{"compound": "La5Ir2Ag2", "space_group": "Cmce", "method": "r2SCAN meta-GGA", "g(EF) [per eV per atom]": 1.05}
{"compound": "Li4TaO4", "space_group": "I4/m", "method": "r2SCAN meta-GGA", "g(EF) [per eV per atom]": 0.028}
{"compound": "YNi4ZnAl2", "space_group": "R-3m", "method": "r2SCAN meta-GGA", "g(EF) [per eV per atom]": 0.53}
{"compound": "Rh3B", "space_group": "Cmcm", "method": "r2SCAN meta-GGA", "g(EF) [per eV per atom]": 0.96}
{"compound": "Cs2Hg5", "space_group": "C2/m", "method": "r2SCAN meta-GGA", "g(EF) [per eV per atom]": 0.42}
{"compound": "Ca2FePdO6", "space_group": "P21/c", "method": "r²SCAN+U", "g(EF) [per eV per atom]": 0.52}
{"compound": "hexagonal Mn5Si3", "method": "r2SCAN meta-GGA", "g(EF) [per eV per atom]": 0.35}
{"compound": "ZnP3O9", "space_group": "Cc", "method": "r2SCAN meta-GGA", "g(EF) [per eV per atom]": 0.27}
{"compound": "HfZr2", "space_group": "P-62m", "method": "r2SCAN meta-GGA", "g(EF) [per eV per atom]": 0.72}
{"compound": "La3PtSn3", "space_group": "C2/m", "method": "r2SCAN meta-GGA", "g(EF) [per eV per atom]": 0.52}
{"compound": "Rb2CmNb2O7", "space_group": "Cmcm", "method": "r2SCAN meta-GGA", "g(EF) [per eV per atom]": 0.079}
{"compound": "CrAu12Zn3", "space_group": "P4/mmm", "method": "r2SCAN meta-GGA", "g(EF) [per eV per atom]": 0.32}
{"compound": "SrAg3In2", "space_group": "P63/mmc", "method": "r2SCAN meta-GGA", "g(EF) [per eV per atom]": 0.39}
{"compound": "YAg5Al7", "space_group": "Imm2", "method": "r2SCAN meta-GGA", "g(EF) [per eV per atom]": 0.24}
{"compound": "CaRh3O4", "space_group": "Pm-3n", "method": "r2SCAN meta-GGA", "g(EF) [per eV per atom]": 0.52}
{"compound": "Y3RuAl3Si2", "space_group": "P-62m", "method": "r2SCAN meta-GGA", "g(EF) [per eV per atom]": 0.31}
{"compound": "Ti3AuC2", "space_group": "P63/mmc", "method": "r2SCAN meta-GGA", "g(EF) [per eV per atom]": 0.56}
{"compound": "Mo2Rh9Zn", "space_group": "P4/mmm", "method": "r2SCAN meta-GGA", "g(EF) [per eV per atom]": 0.69}
{"compound": "Sc4Hf2Sn3C3", "space_group": "C2/c", "method": "r2SCAN meta-GGA", "g(EF) [per eV per atom]": 0.30}
{"compound": "Ta3PdAg", "space_group": "I4mm", "method": "r2SCAN meta-GGA", "g(EF) [per eV per atom]": 0.53}
{"compound": "Ag7S5", "space_group": "C2/m", "method": "r2SCAN meta-GGA", "g(EF) [per eV per atom]": 0.31}
{"compound": "BaNiGe", "space_group": "Pnma", "method": "r2SCAN meta-GGA", "g(EF) [per eV per atom]": 0.65}
{"compound": "HfTi2Ni4As4", "space_group": "Pm", "method": "r2SCAN meta-GGA", "g(EF) [per eV per atom]": 0.18}
{"compound": "LuCoC2", "space_group": "Amm2", "method": "r2SCAN meta-GGA", "g(EF) [per eV per atom]": 0.38}